{"compound": "rhombohedral potassium niobate", "system": "La substituting for K, 1 in 7", "method": "DFT (r2SCAN)", "substitution energy E_sub [eV]": -3.3}
{"compound": "La2PSb2Sc2", "space_group": "I4/mmm", "system": "(100)-oriented surface, 7.2 Å film", "method": "PET-OMat-S (machine-learned potential)", "surface energy per unit area [J/m2]": 0.7}
{"compound": "CaTiN2", "space_group": "Pmmn", "system": "(100) surface, 7.2 Å film", "method": "DFT (r2SCAN)", "conduction band minimum below the vacuum level [eV]": 1.9}
{"compound": "Ga2Mn2Si", "space_group": "P-3m1", "system": "(10-10)-oriented surface, 10.4 Å film", "method": "DFT (r2SCAN)", "WF [eV]": 4.4}
{"compound": "N3NbSr2", "space_group": "C2/c", "system": "Ta substituting for Nb, 1 in 4", "method": "SCAN+rVV10", "computed widest DOS gap near the Fermi level EF [eV]": 2.752, "computed gap between the highest occupied and lowest unoccupied levels [eV]": 2.752}
{"compound": "C2CuU", "space_group": "P4/nmm", "system": "(100)-oriented surface, 5.2 Å film", "method": "DFT-PBEsol", "avg. NN distance rNN [Å]": 1.797, "extent of the slab's atomic coordinates along the surface normal [Å]": 3.530, "minimum atomic pair distance r_min [Å]": 1.386}
{"compound": "FePd2Cu", "space_group": "P4/mmm", "method": "optPBE-vdW", "total magnetic moment per atom [μ_B/atom]": 0.9}
{"compound": "AgF2Rb", "space_group": "R-3m", "method": "HSEsol+SOC", "computed band gap Eg [eV]": 4.2}
{"compound": "Mg7Zn", "space_group": "P-6m2", "method": "DFT-PBEsol", "remark": "doubtful", "near-Fermi-level density of states (DOS, window half-width ≈ 0.4 eV) [states/eV per atom]": 0.336}
{"compound": "IrSiY", "space_group": "Pnma", "system": "(010)-oriented surface, 6.3 Å film", "method": "PET-OMat-S (machine-learned potential)", "surface energy per unit area [J/m2]": 1.6}
{"compound": "Au3Sn4", "space_group": "C2/m", "method": "DFT-PBEsol", "Debye temperature derived from elastic moduli [K]": 149.6}
{"compound": "Li2Se4SnSr", "space_group": "I-42m", "system": "neutral antisite Sr on the Li sublattice, 32-atom cell, from the pure elements", "method": "PET-MAD-S 1.6 (machine-learned potential)", "defect formation enthalpy ΔHf [eV]": -1.0}
{"compound": "Ga7AlAsSb7", "space_group": "R3m", "system": "neutral Sb-on-Ga antisite (site 6 of 7), 48-atom cell", "method": "DFT (r2SCAN)", "remark": "doubtful", "net spin magnetization integrated over the cell [μ_B]": 0.125, "largest local magnetic moment (spin contribution) [μ_B]": 0.029}
{"compound": "ZrTaSn2S8", "space_group": "P2/m", "system": "neutral S vacancy (site 1 of 4), 24-atom cell, from the pure elements", "method": "rVV10", "defect formation enthalpy ΔHf [eV]": 1.5}
{"compound": "CaLa5", "space_group": "P4/mmm", "system": "Hf substituting for Ca, 1 in 4", "method": "optB88-vdW", "remark": "doubtful: it includes the strain energy of another functional's geometry", "substitution energy E_sub [eV]": 1.0}
{"compound": "Si6Sn", "space_group": "Cm", "system": "neutral vacant Sn site (site 1 of 2), 42-atom cell, Sn-rich", "method": "BLYP", "remark": "doubtful: it includes the strain energy of another functional's geometry", "defect formation enthalpy ΔHf [eV]": 0.6}
{"compound": "AuBi2Ni", "space_group": "P-3m1", "system": "(10-10)-oriented surface, 7.5 Å film", "method": "HSEsol+SOC", "WF [eV]": 4.4}
{"compound": "CuGeTi", "space_group": "I4/mmm", "system": "(100)-oriented surface, 10.8 Å film", "method": "hybrid DFT (HSE06)", "near-Fermi-level density of states (DOS, window half-width ≈ 0.2 eV) [states/eV per atom]": 0.396}
{"compound": "Au2BiIn2", "space_group": "Cmc2_1", "method": "hybrid DFT (HSE06)", "near-Fermi-level density of states (DOS, window half-width ≈ 0.2 eV) [states/eV per atom]": 0.279}
{"compound": "Li2O6TeTi", "space_group": "R3", "method": "DFT-PBEsol", "V/N [Å³ per atom]": 11}
{"compound": "In4TaTi5", "space_group": "P4/mmm", "system": "(110)-oriented surface, 8.3 Å film", "method": "DFT-PBEsol", "near-Fermi-level density of states (DOS, window half-width ≈ 0.2 eV) [states/eV per atom]": 1.371}
{"compound": "CdMgSeTe", "space_group": "Cc", "system": "(010)-oriented surface, 17.6 Å film", "method": "DFT (LDA)", "remark": "doubtful: it includes the strain energy of another functional's geometry", "surface energy per unit area [J/m2]": 0.4}
{"compound": "VNiGe", "space_group": "P21/m", "system": "(001) surface, 13.4 Å film", "method": "DFT (r2SCAN)", "computed band gap Eg [eV]": 0.0}
{"compound": "tungstenite (tungsten disulfide)", "space_group": "P6_3/mmc", "system": "Sn substituting for S, 1 in 16", "method": "SevenNet-0+D3(BJ) (machine-learned potential)", "substitution energy E_sub [eV]": 2.0}
{"compound": "SrNi2Ga2", "space_group": "P4/nmm", "system": "(100) surface, 8.4 Å film", "method": "hybrid DFT (HSE06)", "near-Fermi-level density of states (DOS, window half-width ≈ 0.2 eV) [states/eV per atom]": 0.411}
{"compound": "BiCaLi", "space_group": "Pnma", "method": "PET-OMAD-S (machine-learned potential)", "V/N [Å³ per atom]": 25}
{"compound": "NbRu2V", "space_group": "P4/mmm", "system": "(110)-oriented surface, 6.2 Å film", "method": "hybrid DFT (HSE06)", "computed band gap Eg [eV]": 0.0}
{"compound": "SnPtSSe3", "space_group": "Cm", "system": "sheet, 1 layer", "method": "vdW-DF2", "cleaving energy [J/m2]": 0.3}
{"compound": "Al5As3Sb2", "space_group": "R3m", "system": "neutral vacant As site (site 2 of 3), 40-atom cell, from the pure elements", "method": "DFT-PBEsol", "defect formation enthalpy ΔHf [eV]": 3.3}
{"compound": "CsF7HI", "space_group": "P-1", "method": "HSEsol+SOC", "computed minimum direct band gap [eV]": 6.047}
{"compound": "Au3Ga6Sr2", "space_group": "P-62m", "system": "(10-10)-oriented surface, 20.3 Å film", "method": "hybrid DFT (HSE06)", "remark": "doubtful: it includes the strain energy of another functional's geometry", "surface energy per unit area [J/m2]": 0.8}
{"compound": "Ag3Al4MgSr2", "space_group": "P-4m2", "method": "DFT-PBEsol", "near-Fermi-level density of states (DOS, window half-width ≈ 0.4 eV) [states/eV per atom]": 0.532}